Simulation summary

| Compound | Symmetry | System | Theory | Remark | Result | experiment |
|---|---|---|---|---|---|---|
| In₂ZnHf | P4/mmm | - | optB86b-vdW | doubtful | average Fermi velocity 6.844 10⁵ m/s | - |
| Tl₂MoNaF₆ | Fm3̄m | - | PBEsol+DMFT | - | largest long-lived d-shell local moment in the paramagnetic state 2.857 Bohr magnetons; largest unscreened (instantaneous) d-shell local moment 2.954 Bohr magnetons | - |
| Ga₄Ba₂Te₅Se₃ | Pm | - | HSE06 | - | formation energy -1.05 eV/atom | - |
| δ-WN | P-6m2 | - | r2SCAN+rVV10 | - | DOS within ~0.2 eV of E_F 0.490 states/eV per atom; average Fermi velocity 7.419 10⁵ m/s | - |
| CN | Pnnm | -0.5% isotropic strain within the (010) plane | PET-OMAD-S (machine-learned potential) | - | average lattice thermal conductivity at 300 K 347.7 W m-1 K-1; mean phonon thermal conductivity κ_ph at 300 K, excluding phonon-isotope scattering 352.4 W m-1 K-1 | - |
| Ga₂In₂N₃Sb | R3m | at 8 GPa | HSE06 | - | calculated E_g 0.00 eV | - |
| ZnPdPtZr | F4̄3m | - | HSE06 | without LO-TO splitting | ω_max(Γ) 188 1/cm | - |
| PbNb₂ | I4/mmm | - | PBEsol | without LO-TO splitting | ω_max(Γ) 205 1/cm | - |
| Sr₄TeSe₃ | R3̄m | lattice fixed to that of Ba₄TeSe₃ | PBEsol | - | lowest optical-branch frequency at the BZ center (negative for an imaginary mode) 40.34 1/cm; one-third of the trace of the high-frequency dielectric tensor 5.316; static refractive index n(0) averaged over directions 2.306; extraordinary minus ordinary refractive index -0.004 | - |
| wurtzite AlN | P63mc | - | r2SCAN | - | bulk elastic modulus 212 GPa | bulk modulus = 220 GPa (wurtzite) |
| PtLaP | P6̄m2 | - | r2SCAN | - | lowest optical-branch frequency at the BZ center (negative for an imaginary mode) 51.78 1/cm | - |
| Sr₄CaSe₃S₂ | Cm | - | PBEsol | - | orientationally averaged effective hole mass (harmonic average) 0.435 m_0 | - |
| IrPt4 | I4/m | - | PET-OMat-S (machine-learned potential) | - | polycrystalline shear modulus in the Voigt-Reuss-Hill approximation 70.11 GPa; Hill-averaged Young's modulus 192.4 GPa; elastic constant C11 330.0 GPa; elastic constant C12 202.9 GPa; elastic constant C13 218.8 GPa; elastic constant C33 317.1 GPa | - |
| Ta2Ru3VN6 | P-6m2 | - | optPBE-vdW | - | V/N 10.6 Å^3/atom | - |
| Pt₄Ti₄Si₃Ge | P4̄3m | - | r2SCAN | - | calculated E_g 1.07 eV | - |
| Zn₅HgCdO₇ | R3m | - | r2SCAN | - | V/N 13.0 Å^3/atom | - |
| Pb4CdTe5 | I4/mmm | - | GFN1-xTB (tight binding) | - | lowest optical-branch frequency at the BZ center (negative for an imaginary mode) 20.09 1/cm | - |
| TiCo₅ | Amm2 | - | PET-OMat-S (machine-learned potential) | - | highest zone-center phonon frequency of the computed cell 272.0 1/cm | - |
| InTl₃Fr₂Cl₆ | Amm2 | - | r2SCAN+SOC | doubtful: the cell and its end members may not have kept one structure | E_mix (ref. FrTl₂Cl₃ and FrIn₂Cl₃, both I4/mmm) -6.467 meV/atom | - |
| L12 Ni₃Mn | Pm3̄m | uniaxial strain ∥ [001]: +2% | LDA | - | lowest optical-branch frequency at the BZ center (negative for an imaginary mode) 213.8 1/cm | - |
| In2Al2NP3 | Amm2 | -4.5% biaxial strain in the (001) plane | PBEsol+D3(BJ) | - | E_strained − E_unstrained 28.60 meV/atom; average in-plane normal stress (+ tensile, − compressive) -5.226 GPa | - |
| Ba3SrPd4Ag2 | C2 | - | PBEsol | - | formation energy -0.47 eV/atom | - |
| half-Heusler SnCoTa | F4̄3m | - | PBEsol | - | bulk elastic modulus 182 GPa | - |
| Al₂Cs₂P₂S | C2/m | - | HSE06 | - | lattice parameter a 13.12 angstrom; b 3.978 angstrom; c-axis lattice parameter 8.753 angstrom; crystal density 3.498 g/cm^3; mean nearest-neighbour distance 2.633 angstrom; conventional unit cell angle β 120.7 ° | - |
| PdSb₂ | Fm3̄m | - | r2SCAN | - | DOS within ~0.2 eV of E_F 0.295 states/eV per atom; average Fermi velocity 7.007 10⁵ m/s | - |
| Hf₂S | P6₃/mmc | - | HSE12s+SOC | - | V/N 19.4 Å^3/atom | - |
| GaLiS₂ | I4̄2d | - | rev-vdW-DF2 | - | formation energy -1.15 eV/atom | - |
| Mg₃Ba₂Ge | R3̄m | - | LDA | - | lowest optical-branch frequency at the BZ center (negative for an imaginary mode) 89.85 1/cm | - |
| In₃AlZnCdO₈ | R3m | - | r2SCAN+rVV10 | - | electron band mass 0.24 m_0 | - |
| GaIn₄As₄Sb | I4̄m2 | - | r2SCAN | - | formation energy -0.34 eV/atom | - |
| SnHf₂N | R3̄m | - | HSE06 | - | DOS within ~0.2 eV of E_F 0.430 states/eV per atom; average Fermi velocity 6.726 10⁵ m/s | - |
| Ba2CrNbO6 | Fm-3m | - | PBEsol | not the ground state | electron band mass 0.56 m_0 | - |